Calculated properties

1. Ca3As2 (Pnma): r²SCAN mass per unit volume 3.30 g/cm³, E_coh 3.75 eV atom⁻¹ [lab value: Ca3As2 (phase not stated): density 3.031 g/cm³ (298 K)]
2. Ti3Mn2C (R32): r²SCAN computed energy band gap 0.00 eV
3. NiV2H6 (I4/mmm): GGA-PBEsol B0 179 GPa
4. Be21Fe4B3 (R-3m): r²SCAN mass per unit volume 3.43 g/cm³, formation energy with respect to competing phases 28 meV per atom, density of states at the Fermi level 0.17 per eV per atom
5. Hg2MgSe3 (Imm2): r2SCAN+rVV10 modulus of elasticity in shear 14 GPa, Young's modulus of elasticity 38 GPa
6. ZnCoMn2 (Pm-3m): r²SCAN max. atomic moment 3.51 μ_B, magnetization 1.93 T, magnitude of the spin polarization at the Fermi level 11 %, energy advantage of parallel spin alignment over the best alternative arrangement 124 meV per magnetic atom
7. CoTa2B2 (P4/mbm): GGA-PBEsol modulus of elasticity in shear 164.3 GPa, Young's modulus of elasticity 414 GPa
8. Sc3BiTe6 (Pm): r2SCAN+rVV10 mass per unit volume 5.78 g/cm³, formation energy with respect to competing phases 14 meV per atom, E_coh 4.16 eV atom⁻¹
9. TaKS4 (P1): derived from DFT (r2SCAN) Eg (r2SCAN starting point of G0W0) 1.68 eV
10. W2InYN6 (P2_1/c): r²SCAN magnetization M 0.00 μ_B/atom
11. IrBaRa2O6 (C2/m): r²SCAN heat of formation -2.19 eV atom⁻¹
12. Ba2Ag2Te3 (R-3m): r²SCAN heat of formation -1.25 eV atom⁻¹
13. K2Ba3Ta2Re2O13 (Cmcm): r²SCAN mass per unit volume 7.84 g/cm³, formation energy with respect to competing phases 50 meV per atom, E_coh 6.10 eV atom⁻¹
14. Sr5CoP4 (P-1): r²SCAN mass per unit volume 3.73 g/cm³, formation energy with respect to competing phases 80 meV per atom, E_coh 3.80 eV atom⁻¹, density of states at the Fermi level 0.18 per eV per atom
15. Li2SrCr2Se5 (P21/m): r²SCAN average volume per atom 21.0 Å³ per atom
16. Nb2Sc7B6O6 (P-3m1): r²SCAN magnetization M 0.00 μ_B/atom